Calculated properties

Calculations on randomly placed Al atoms on Ta sites in Ta (Im-3m) (6.0 per 100 lattice sites) with PBEsol yield a crystal density of 16.4 g cm⁻³ and a ΔV/V0 vs. the defect-free crystal with equal site count (uncertainty ≥ 0.5 percentage points) of -0.6 %.
Calculations on solid Rh(nbd)(C5H5) (molecular crystal, space group C2/c, 8 formula units per primitive cell, hypothetical packing copied from the Co analogue, an ordered model of a disordered crystal) with rev-vdW-DF2 yield a ρ_calc of 1.868 g cm⁻³ and a unit-cell length along the unique axis of 5.773 Å.
Calculations on hafnium-doped wurtzite AlN (6.25% of the cation sites) with 2.08% compensating cation vacancies ((0001) film at +2% biaxial strain, one quasi-random Al44Hf3N48 cell) with r2SCAN+rVV10 yield a crystal density of 3.793 g cm⁻³, an ω_eff,⊥ of the polar phonons (⊥ c) of 622 cm^-1 and an effective frequency of polar phonons polarised along c of 553 cm^-1.
Calculations on solid Ru(C12H27P)2(C3H5O3)2(CO)2 (C12H27P has SMILES CCCCP(CCCC)CCCC, C3H5O3 has SMILES COCC(=O)[O-]) (molecular crystal, space group C2/c, 2 formula units per primitive cell) with rev-vdW-DF2 yield a ρ_calc of 1.268 g cm⁻³ and a unit-cell length along the unique axis of 31.410 Å.
With r2SCAN+rVV10, we obtain for La-doped, O-deficient tetragonal HfO₂ (P42/nmc) with La on 6.25% of cation sites and compensating vacancies on 1.56% of O sites (clamped to the polar phase's (111) plane at +1% biaxial strain, in its own lowest orientation, one quasi-random Hf30La2O63 cell) (remark: the tetragonal cell is distorted, and is tetragonal only on average) a crystal density of 10.138 g cm⁻³ and an effective polar phonon frequency of 236 cm^-1.
Calculations on monoclinic (P21/c) ZrO₂ with La on 6.25% and Gd on 6.25% of cation sites and compensating vacancies on 3.12% of O sites (stress-free, one quasi-random Zr28La2Gd2O62 cell) with r2SCAN+rVV10 yield a crystal density of 5.975 g cm⁻³ and an effective polar phonon frequency of 323 cm^-1.
With r2SCAN+rVV10, we obtain for polar o-HfO₂ with 6.25% of the cations replaced by Sc and 1.56% of the O sites left vacant as compensation ((111) film at +1% biaxial strain, one quasi-random Hf30Sc2O63 cell) a crystal density of 9.989 g cm⁻³ and an effective polar phonon frequency of 299 cm^-1.
With r2SCAN+rVV10, we obtain for monoclinic Hf₀.₅Zr₀.₅O₂, space group P21/c, doped with lutetium (18.8% of cation sites) and containing 4.69% compensating oxygen vacancies (stress-free, one quasi-random Hf13Zr13Lu6O61 cell) (remark: the monoclinic phase is strongly distorted) a crystal density of 8.147 g cm⁻³ and an effective polar phonon frequency of 332 cm^-1.
Calculations on solid Co(cod)(C5H5) (molecular crystal, space group P21/c, 4 formula units per primitive cell) with rev-vdW-DF2 yield a ρ_calc of 1.561 g cm⁻³, a unit-cell length along the unique axis of 7.270 Å and a lowest zone-centre optical phonon wavenumber of 39 cm^-1.
With PBEsol, we obtain for C randomly substituted for Si in titanium disilicide (#70) (6.2 per 100 lattice sites, or 9% of the Si sites) a crystal density of 4.18 g cm⁻³ and a ΔV/V0 vs. the defect-free crystal with equal site count (uncertainty ≥ 0.5 percentage points) of -2.8 %.
Calculations on P42/nmc tetragonal Hf₀.₅Zr₀.₅O₂ containing 6.25% cerium on the metal sites (stress-free, one quasi-random Hf15Zr15Ce2O64 cell) with r2SCAN+rVV10 yield a crystal density of 8.243 g cm⁻³ and an effective polar phonon frequency of 181 cm^-1.
Calculations on polar o-Hf₀.₂₅Zr₀.₇₅O₂ with 3.12% of the cations replaced by Sr and 1.56% of the O sites left vacant as compensation (stress-free, one quasi-random Zr24Hf7SrO63 cell) with r2SCAN+rVV10 yield a crystal density of 6.928 g cm⁻³ and an effective polar phonon frequency of 302 cm^-1.
Calculations on orthorhombic ZrO₂ (Pca21, No. 29) with 6.25% of its cations replaced by Y, one (001) cation plane being filled before the adjacent one is started, and 1.56% of its O sites left vacant to balance the charge (stress-free, Zr30Y2O63 cell) with r2SCAN+rVV10 yield a crystal density of 5.947 g cm⁻³ and an effective polar phonon frequency of 279 cm^-1.
With r2SCAN+rVV10, we obtain for O-deficient Sn-doped monoclinic HfO₂ (P21/c), 3.12% of cations replaced by Sn and 3.12% of O sites vacant without charge compensation (stress-free, one quasi-random Hf31SnO62 cell) a crystal density of 10.061 g cm⁻³ and an effective polar phonon frequency of 345 cm^-1.
Calculations on monoclinic Hf₀.₅Zr₀.₅O₂, space group P21/c, doped with yttrium (6.25% of cation sites) and containing 1.56% compensating oxygen vacancies (clamped to the polar phase's (001) plane at 0% biaxial strain, in its own lowest orientation, one quasi-random Hf15Zr15Y2O63 cell) with r2SCAN+rVV10 yield a crystal density of 7.795 g cm⁻³ and an effective polar phonon frequency of 347 cm^-1.
Calculations on monoclinic ZrO₂, space group P21/c, with Si substituted on 6.25% of the cation sublattice (clamped to the polar phase's (111) plane at -2% biaxial strain, in its own lowest orientation, one quasi-random Zr30Si2O64 cell) with r2SCAN+rVV10 (remark: the monoclinic phase is strongly distorted) yield a crystal density of 5.690 g cm⁻³ and an effective polar phonon frequency of 322 cm^-1.